Computed values

## orthorhombic Sn$_2$Ge$_3$ (space group #44)
optB88-vdW results
formation energy: 0.06 eV per atom

## Cs2TeCl4I2 (space group I4/mmm), at 3 GPa
r2SCAN+rVV10 results
volume: 31.5 Å³ per atom

## AuSbS2 (space group Pm)
BEEF-vdW results
volume: 30.9 Å³ per atom

## tetragonal LaYSbC$_2$ (space group #107)
HSE06 hybrid DFT results
remark: doubtful: it includes the strain energy of another functional's geometry
formation energy: 0.36 eV per atom

## In₂GaZr (space group I4/mmm)
DFT (PBEsol) results
remark: without LO-TO splitting
highest zone-center phonon frequency: 192 cm⁻¹

## orthorhombic LaAgZn$_2$Al (space group #44)
r2SCAN meta-GGA results
volume: 20.5 Å³ per atom

## perovskite lanthanum indate
DFT-LDA results
remark: doubtful: it includes the strain energy of another functional's geometry
formation energy: -2.75 eV per atom

## Mg3NP (space group Pm-3m)
HSE06 hybrid DFT results
calculated smallest direct gap: 2.499 eV

## monoclinic strontium tungstate (space group #13)
mBJ results
calculated band gap: 4.37 eV

## tetragonal Ni$_5$PdCu$_2$ (space group #139)
r2SCAN meta-GGA results
lowest optical phonon at the zone centre (negative if imaginary): 103.6 cm⁻¹

## A15 niobium-germanium (space group #223), uniaxial strain ∥ [110]: -0.75%
DFT (PBEsol) results
density of states within about 0.2 eV of the Fermi level: 1.319 states/eV per atom
energy relative to the unstrained cell: -0.999 meV/atom
uniaxial stress, positive in tension: -0.376 GPa

## tetragonal CsLiMnTe$_2$ (space group #119)
LDA+U+SOC results
remark: not the ground state
net magnetic moment: 1.00 μB per atom

## monoclinic Zn$_3$Pb$_2$SiP$_6$ (space group #5)
vdW-DF-C09 results
calculated band gap: 0.00 eV

## Au2Cu (space group I4/mcm)
HSE06 hybrid DFT results
remark: doubtful
density of states within about 0.2 eV of the Fermi level: 0.281 states/eV per atom

## Sr2GeI6 (space group R-3m)
DFT-LDA results
hole mass (harmonic mean over directions): 1.419 m_e

## orthorhombic Mg$_2$VO$_3$ (space group #71)
DFT (PBEsol) results
net magnetic moment: 0.00 μB per atom

## tetragonal Y$_2$SbSe (space group #123)
MACE-MPA-0 (machine-learned potential) results
volume: 27.2 Å³ per atom

## cubic PdAg$_3$ (space group #221)
PBEsol+SOC results
calculated band gap: 0.00 eV

## tetragonal Zr$_4$GeSi (space group #97)
HISS results
lowest optical phonon at the zone centre (negative if imaginary): 141.1 cm⁻¹

## Y3CdAl3Ge2 (space group P-62m)
DFT (PBEsol) results
resistivity at 300 K: 68.3 μΩ cm

## rhombohedral Cd$_5$S$_2$Se$_3$ (space group #160)
r2SCAN meta-GGA results
volume: 27.4 Å³ per atom

## orthorhombic ZrCu$_2$Ni$_2$Ga (space group #44), under biaxial strain of -0.5% in the (001) plane
DFT (PBEsol) results
density of states within about 0.2 eV of the Fermi level: 0.705 states/eV per atom
energy relative to the unstrained cell: 0.413 meV/atom
mean in-plane stress, positive in tension: -1.004 GPa

## trigonal Sc$_3$GeS$_2$ (space group #164)
DFT (PBEsol) results
bulk modulus: 95 GPa

## orthorhombic HfTaMo$_4$ (space group #65)
DFT (PBEsol) results
resistivity at 300 K: 5.4 μΩ cm

## Pt2B (space group I4/mcm), on the lattice of Co2B
PBEsol+SOC results
density of states within about 0.4 eV of the Fermi level: 0.324 states/eV per atom

## orthorhombic Cu$_2$GeSTe$_2$ (space group #44), uniaxial strain ∥ [001]: +3%
DFT (PBEsol) results
volume: 23.4 Å³ per atom

## hexagonal H$_4$NF, under an applied pressure of 12 GPa
DFT-LDA results
calculated smallest direct gap: 6.099 eV

## FeNi5Ga2 (space group I4/mmm)
PET-OMat-S (machine-learned potential) results
bulk modulus: 156 GPa

## tetragonal Mg$_2$SeTe (space group #122), +2.4% (001) biaxial strain, out-of-plane dimension fixed
r2SCAN meta-GGA results
static dielectric constant: 7.5

## tetragonal Al$_4$Pb (space group #87)
HSE06 hybrid DFT results
density of states within about 0.2 eV of the Fermi level: 0.361 states/eV per atom

## trigonal Cu$_2$Sn (space group #164)
MS-PBEl results
remark: doubtful: the cell isn't fully relaxed
density of states within about 0.2 eV of the Fermi level: 0.318 states/eV per atom

## triclinic Pt$_2$IBr$_3$ (space group #1), under biaxial strain of -1% in the (001) plane
DFT (PBEsol) results
remark: doubtful
mean electronic relative permittivity: 8.776
long-wavelength refractive index (mean over directions): 2.962